{"compound": "PbGe2SSeTe", "space_group": "I4mm, No. 107", "method": "GGA-PBEsol", "volume [Å³ per atom]": 24.9}
{"compound": "CdZn2BeSeTe3", "space_group": "Pm, No. 6", "system": "at p = 4 GPa", "method": "GGA-PBEsol", "remark": "without LO-TO splitting", "highest zone-center phonon [cm⁻¹]": 505}
{"compound": "CdCu2SiSe4", "space_group": "I-42m, No. 121", "method": "LC-ωPBE", "computed band gap [eV]": 6.37}
{"compound": "Ag2CsCl3", "space_group": "Immm, No. 71", "method": "M06-SX", "computed band gap [eV]": 3.29}
{"compound": "CdMgO2", "space_group": "R3m, No. 160", "system": "at p = 4 GPa", "method": "GGA-PBEsol", "remark": "without LO-TO splitting", "highest zone-center phonon [cm⁻¹]": 581}
{"compound": "YScInN3", "space_group": "P3m1", "system": "-2% biaxial strain in the (0001) plane", "method": "DD-RSH-CAM", "computed smallest direct gap [eV]": 3.055}
{"compound": "Nb2Ca3O8", "space_group": "C2/m, No. 12", "method": "r²SCAN", "electron effective mass [electron masses]": 1.82}
{"compound": "hexagonal Sb2Te", "space_group": "P-3m1, No. 164", "system": "under uniaxial strain of +1.6% in the [1-100] direction, other dimensions fixed", "method": "HISS", "remark": "doubtful", "computed band gap [eV]": 0.27}
{"compound": "CdNi6Ta", "space_group": "P4/mmm, No. 123", "method": "MACE-MPA-0 (machine-learned potential)", "bulk modulus [GPa]": 178}
{"compound": "CoLaP", "space_group": "I41md, No. 109", "system": "under biaxial strain of +1.6% in the (001) plane", "method": "HSE", "density of states within about 0.2 eV of the Fermi level [states/eV per atom]": 0.558, "energy relative to the unstrained cell [meV/atom]": 6.037, "mean in-plane stress, positive in tension [GPa]": 3.058}
{"compound": "SnPb4Se5", "space_group": "C2/m, No. 12", "method": "HSE", "volume [Å³ per atom]": 29.0}
{"compound": "InPdRuCd", "space_group": "F-43m, No. 216", "method": "PET-OMat-S (machine-learned potential)", "shear modulus (Hill average) [GPa]": 52.15, "Young's modulus (Hill average) [GPa]": 138.7, "elastic constant C11 [GPa]": 173.1, "elastic constant C12 [GPa]": 116.8, "elastic constant C44 [GPa]": 78.79, "Poisson's ratio (Hill average)": 0.330}